First-principles data

| Crystal | Space group | Method | Formation enthalpy [eV atom⁻¹] |
|---|---|---|---|
| Rb2Ge3Te5 | C2/m, #12 | PET-MAD-S 1.6 (machine-learned potential) | -0.48 |